According to GGA-PBEsol, CdMg₂S₄Zn in R3m has a formation energy of -1.06 eV/atom.